Simulation summary

r2SCAN with HSE06's shift gives amorphous MgO-doped SiO2 (22 mol% MgO) (remark: a learned potential made the glass) a calculated band gap energy by the Tauc method of 6.51 eV and a n (λ = 633 nm) of 1.490. r2SCAN+rVV10 predicts that a-Si0.76B0.24O1.56N0.21 (remark: a learned potential made the glass) has a density (d) of 2.182 g/cc, a modulus of elasticity of 68.6 GPa, a cation coordination number (mean) of 3.74, a mean bond length of 1.591 Å and a formation energy per atom (E_form) of -2.59 eV/atom. r²SCAN predicts that amorphous Si19Sb12Se54Te15 (remark: a learned potential made the glass) has a zero-frequency dielectric constant of 9.00. r²SCAN predicts that a-HfO2-SrO-MgO-Al2O3 (37.1 mol% SrO, 13.4 mol% MgO and 3.1 mol% Al2O3, balance HfO2) (remark: a learned potential made the glass) has a zero-frequency dielectric constant of 13.6. r2SCAN+rVV10 predicts that a-SiO2-CaO-Al2O3-ZnO (24.9 mol% CaO, 5.2 mol% ZnO and 3.6 mol% Al2O3, balance SiO2) (remark: a learned potential made the glass) has a density (d) of 2.656 g/cc, a modulus of elasticity of 70.1 GPa, a cation coordination number (mean) of 4.46, a mean bond length of 1.892 Å and a formation energy per atom (E_form) of -3.04 eV/atom. r²SCAN predicts that amorphous Hf59Si23Y18 oxynitride with 24% N (remark: a learned potential made the glass) has a zero-frequency dielectric constant of 17.0. r²SCAN gives a-Al2O3-HfO2-SrO (33.5 mol% SrO and 24.2 mol% Al2O3, balance HfO2) (remark: a learned potential made the glass) a zero-frequency dielectric constant of 12.6. r2SCAN+rVV10 predicts that amorphous Ge41As26Se20Te13 (remark: a learned potential made the glass) has a density (d) of 5.013 g/cc, a modulus of elasticity of 33.5 GPa, an average coordination number of 3.07, a mean bond length of 2.506 Å and a formation energy per atom (E_form) of 0.0130 eV/atom. r2SCAN+rVV10 gives a-Si50Se33Ge17 (remark: a learned potential made the glass) a density (d) of 3.560 g/cc, a modulus of elasticity of 54.7 GPa, an average coordination number of 3.35, a mean bond length of 2.373 Å and a formation energy per atom (E_form) of -0.0491 eV/atom. r2SCAN with HSE06's shift gives a-Al2O3-TiO2-ZrO2-SiO2 (20.2 mol% TiO2, 15.5 mol% ZrO2 and 9.3 mol% SiO2, balance Al2O3) (remark: a learned potential made the glass) a calculated band gap energy by the Tauc method of 4.43 eV and a n (λ = 633 nm) of 1.814. r2SCAN+rVV10 gives a-Ga0.25Ge0.25Se0.5 (remark: a learned potential made the glass) a density (d) of 4.845 g/cc, a modulus of elasticity of 41.4 GPa, an average coordination number of 3.23, a mean bond length of 2.478 Å and a formation energy per atom (E_form) of -0.353 eV/atom. r2SCAN with HSE06's shift gives amorphous Si84P9B7 oxide (remark: a learned potential made the glass) a calculated band gap energy by the Tauc method of 7.74 eV and a n (λ = 633 nm) of 1.466. r²SCAN predicts that a-TiO2-La2O3-TeO2 (21.8 mol% TeO2 and 14.9 mol% La2O3, balance TiO2) (remark: a learned potential made the glass) has a zero-frequency dielectric constant of 25.2. HSE06 gives a-SrO-SiO2-Al2O3 (25.8 mol% SiO2 and 12.4 mol% Al2O3, balance SrO) (remark: a learned potential made the glass) a calculated band gap including tail states of 4.78 eV. HSE06 predicts that a-Ge31Se29.4As27Te12.6 (remark: a learned potential made the glass) has a calculated energy gap excluding band tails of 1.65 eV. r2SCAN with HSE06's shift predicts that a-ZnO-ZrO2-Ga2O3 (29 mol% ZrO2 and 3.6 mol% Ga2O3, balance ZnO) (remark: a learned potential made the glass) has a n (λ = 633 nm) of 2.063.